First-principles data

Zr2Co3Ga in P6_3/mmc | DFT (r2SCAN) | imaginary dielectric function ε_2 (interband only) at 0.5 eV 86 | imaginary dielectric function ε_2 (interband only) at 0.75 eV 64 | imaginary dielectric function ε_2 (interband only) at 1 eV 50 | imaginary dielectric function ε_2 (interband only) at 1.25 eV 38 | imaginary dielectric function ε_2 (interband only) at 1.5 eV 40 | imaginary dielectric function ε_2 (interband only) at 2 eV 28
Ca2Rh5InB2 in P4/mbm | DFT (r2SCAN) | imaginary dielectric function ε_2 (interband only) at 0.5 eV 76 | imaginary dielectric function ε_2 (interband only) at 0.75 eV 29 | imaginary dielectric function ε_2 (interband only) at 1 eV 27 | imaginary dielectric function ε_2 (interband only) at 1.25 eV 19 | imaginary dielectric function ε_2 (interband only) at 1.5 eV 15 | imaginary dielectric function ε_2 (interband only) at 2 eV 16
RuRhGaSi in F-43m | DFT (r2SCAN) | imaginary dielectric function ε_2 (interband only) at 0.5 eV 44 | imaginary dielectric function ε_2 (interband only) at 0.75 eV 24 | imaginary dielectric function ε_2 (interband only) at 1 eV 26 | imaginary dielectric function ε_2 (interband only) at 1.25 eV 24 | imaginary dielectric function ε_2 (interband only) at 1.5 eV 20 | imaginary dielectric function ε_2 (interband only) at 2 eV 16
YMgAgZn in F-43m | DFT (r2SCAN) | imaginary dielectric function ε_2 (interband only) at 0.5 eV 48 | imaginary dielectric function ε_2 (interband only) at 0.75 eV 41 | imaginary dielectric function ε_2 (interband only) at 1 eV 29 | imaginary dielectric function ε_2 (interband only) at 1.25 eV 23 | imaginary dielectric function ε_2 (interband only) at 1.5 eV 18 | imaginary dielectric function ε_2 (interband only) at 2 eV 7.2
Y3Co2B2N3 in I4/mmm | DFT (r2SCAN) | imaginary dielectric function ε_2 (interband only) at 0.5 eV 9.9 | imaginary dielectric function ε_2 (interband only) at 0.75 eV 12 | imaginary dielectric function ε_2 (interband only) at 1 eV 21 | imaginary dielectric function ε_2 (interband only) at 1.25 eV 18 | imaginary dielectric function ε_2 (interband only) at 1.5 eV 9.9 | imaginary dielectric function ε_2 (interband only) at 2 eV 9.8
Ba2Pd3AgGe4 in P-4m2 | DFT (r2SCAN) | imaginary dielectric function ε_2 (interband only) at 0.5 eV 66 | imaginary dielectric function ε_2 (interband only) at 0.75 eV 46 | imaginary dielectric function ε_2 (interband only) at 1 eV 32 | imaginary dielectric function ε_2 (interband only) at 1.25 eV 21 | imaginary dielectric function ε_2 (interband only) at 1.5 eV 22 | imaginary dielectric function ε_2 (interband only) at 2 eV 11
HfNbC2 in R-3m | DFT (r2SCAN) | imaginary dielectric function ε_2 (interband only) at 3 eV 14 | imaginary dielectric function ε_2 (interband only) at 5 eV 12
MgAu6Zn5 in Immm | DFT (r2SCAN) | imaginary dielectric function ε_2 (interband only) at 3 eV 6.2 | imaginary dielectric function ε_2 (interband only) at 5 eV 3.5
PuPd in Pnma | DFT (r2SCAN) | imaginary dielectric function ε_2 (interband only) at 0.5 eV 51 | imaginary dielectric function ε_2 (interband only) at 0.75 eV 42 | imaginary dielectric function ε_2 (interband only) at 1 eV 34 | imaginary dielectric function ε_2 (interband only) at 1.25 eV 29 | imaginary dielectric function ε_2 (interband only) at 1.5 eV 25 | imaginary dielectric function ε_2 (interband only) at 2 eV 19
ScTa2Ru5B2 in Cmmm | DFT (r2SCAN) | imaginary dielectric function ε_2 (interband only) at 3 eV 28 | imaginary dielectric function ε_2 (interband only) at 5 eV 16
Y4GeSe2S in P2/m | DFT (r2SCAN) | imaginary dielectric function ε_2 (interband only) at 0.5 eV 16 | imaginary dielectric function ε_2 (interband only) at 0.75 eV 11 | imaginary dielectric function ε_2 (interband only) at 1 eV 5.0 | imaginary dielectric function ε_2 (interband only) at 1.25 eV 4.3 | imaginary dielectric function ε_2 (interband only) at 1.5 eV 3.5 | imaginary dielectric function ε_2 (interband only) at 2 eV 5.3
RuPtP in Pnma | DFT (r2SCAN) | imaginary dielectric function ε_2 (interband only) at 3 eV 14 | imaginary dielectric function ε_2 (interband only) at 5 eV 9.4
IrZn4Ga in C2/c | DFT (r2SCAN) | imaginary dielectric function ε_2 (interband only) at 3 eV 21 | imaginary dielectric function ε_2 (interband only) at 5 eV 11
MgRhIn5 in P4/mmm | DFT (r2SCAN) | imaginary dielectric function ε_2 (interband only) at 0.5 eV 50 | imaginary dielectric function ε_2 (interband only) at 0.75 eV 57 | imaginary dielectric function ε_2 (interband only) at 1 eV 67 | imaginary dielectric function ε_2 (interband only) at 1.25 eV 54 | imaginary dielectric function ε_2 (interband only) at 1.5 eV 44 | imaginary dielectric function ε_2 (interband only) at 2 eV 23
La3B2N3 in P2/m | DFT (r2SCAN) | imaginary dielectric function ε_2 (interband only) at 3 eV 5.7 | imaginary dielectric function ε_2 (interband only) at 5 eV 5.1
VPd2 in Immm | DFT (r2SCAN) | imaginary dielectric function ε_2 (interband only) at 0.5 eV 60 | imaginary dielectric function ε_2 (interband only) at 0.75 eV 55 | imaginary dielectric function ε_2 (interband only) at 1 eV 49 | imaginary dielectric function ε_2 (interband only) at 1.25 eV 40 | imaginary dielectric function ε_2 (interband only) at 1.5 eV 34 | imaginary dielectric function ε_2 (interband only) at 2 eV 33
Hf2Zn2Ga in Cmmm | DFT (r2SCAN) | imaginary dielectric function ε_2 (interband only) at 0.5 eV 44 | imaginary dielectric function ε_2 (interband only) at 0.75 eV 37 | imaginary dielectric function ε_2 (interband only) at 1 eV 40 | imaginary dielectric function ε_2 (interband only) at 1.25 eV 32 | imaginary dielectric function ε_2 (interband only) at 1.5 eV 23 | imaginary dielectric function ε_2 (interband only) at 2 eV 20
ZrIn3 in Pm-3m | DFT (r2SCAN) | imaginary dielectric function ε_2 (interband only) at 0.5 eV 58 | imaginary dielectric function ε_2 (interband only) at 0.75 eV 41 | imaginary dielectric function ε_2 (interband only) at 1 eV 32 | imaginary dielectric function ε_2 (interband only) at 1.25 eV 19 | imaginary dielectric function ε_2 (interband only) at 1.5 eV 16 | imaginary dielectric function ε_2 (interband only) at 2 eV 21
RuPd2Pt in P4mm | DFT (r2SCAN) | imaginary dielectric function ε_2 (interband only) at 0.5 eV 211 | imaginary dielectric function ε_2 (interband only) at 0.75 eV 128 | imaginary dielectric function ε_2 (interband only) at 1 eV 89 | imaginary dielectric function ε_2 (interband only) at 1.25 eV 62 | imaginary dielectric function ε_2 (interband only) at 1.5 eV 41 | imaginary dielectric function ε_2 (interband only) at 2 eV 26
Ba2Au3ZnBi4 in P-4m2 | r2SCAN+rVV10 | imaginary dielectric function ε_2 (interband only) at 3 eV 14 | imaginary dielectric function ε_2 (interband only) at 5 eV 6.5
CaMnC in P4/nmm | r2SCAN+rVV10 | imaginary dielectric function ε_2 (interband only) at 3 eV 5.2 | imaginary dielectric function ε_2 (interband only) at 5 eV 6.4
Nb3Mo4 in I4/mmm | DFT (r2SCAN) | imaginary dielectric function ε_2 (interband only) at 3 eV 20 | imaginary dielectric function ε_2 (interband only) at 5 eV 20
YAg2In in P63/mmc | DFT (r2SCAN) | imaginary dielectric function ε_2 (interband only) at 0.5 eV 76 | imaginary dielectric function ε_2 (interband only) at 0.75 eV 31 | imaginary dielectric function ε_2 (interband only) at 1 eV 20 | imaginary dielectric function ε_2 (interband only) at 1.25 eV 16 | imaginary dielectric function ε_2 (interband only) at 1.5 eV 9.8 | imaginary dielectric function ε_2 (interband only) at 2 eV 14
Sc4RuPt3 in I4/mmm | DFT (r2SCAN) | imaginary dielectric function ε_2 (interband only) at 0.5 eV 77 | imaginary dielectric function ε_2 (interband only) at 0.75 eV 52 | imaginary dielectric function ε_2 (interband only) at 1 eV 34 | imaginary dielectric function ε_2 (interband only) at 1.25 eV 18 | imaginary dielectric function ε_2 (interband only) at 1.5 eV 15 | imaginary dielectric function ε_2 (interband only) at 2 eV 9.8